DFT results

LDA gives ordered Hf0.25Zr0.75O2 [C222] ((100) biaxial strain, ε = +3%) a longest Zr–X distance (X = first-shell neighbor) of 2.166 Å and an out-of-plane strain normal to (100) of -3.926 %.
LDA predicts that ordered Zr0.5Ti0.5O2 [Cmmm] (+1.5% [001] uniaxial strain) has a longest Zr–X distance (X = first-shell neighbor) of 2.083 Å and an average transverse strain of -0.505 %.
r2SCAN gives ordered Hf0.25Zr0.25Ti0.5O2 [Cmm2] a longest Zr–X distance (X = first-shell neighbor) of 2.098 Å.
PBE gives Zr2NTe [Pmm2] a longest Zr–X distance (X = first-shell neighbor) of 2.481 Å.
PBE gives Sr2HfZrO6 [Amm2] a longest Zr–X distance (X = first-shell neighbor) of 2.121 Å.
PBE gives ordered BaHf0.25Zr0.25Ti0.5O3 [Amm2] ((100) biaxial strain, ε = +2%) a longest Zr–X distance (X = first-shell neighbor) of 2.214 Å and an out-of-plane strain normal to (100) of -1.222 %.
LDA predicts that monoclinic zirconia (-2% [001] uniaxial strain) has a longest Zr–X distance (X = first-shell neighbor) of 2.205 Å and an average transverse strain of 0.341 %.
r2SCAN predicts that LuYZrTa [Pmm2] (at 8 GPa) has a longest Zr–X distance (X = first-shell neighbor) of 3.426 Å and a ΔV/V_0 of -8.665 %.
PBE predicts that ordered Hf0.25Zr0.75N [Cmmm] ((010) biaxial strain, ε = +0.8%) has a longest Zr–X distance (X = first-shell neighbor) of 2.347 Å and an out-of-plane strain normal to (010) of -0.306 %.
r2SCAN gives ZrSi2O6 [C222] ((001) biaxial strain, ε = +1.2%) a longest Zr–X distance (X = first-shell neighbor) of 1.956 Å and an out-of-plane strain normal to (001) of -1.586 %.
r2SCAN predicts that ordered Hf0.5Zr0.5O2 [Pc] ((010) biaxial strain, ε = -0.5%) has a longest Zr–X distance (X = first-shell neighbor) of 2.254 Å and an out-of-plane strain normal to (010) of 0.400 %.
PBE gives BaZrNi8Sn2 [Cmmm] (-2.25% uniaxial strain along [100]) a longest Zr–X distance (X = first-shell neighbor) of 3.296 Å and an average transverse strain of 0.755 %.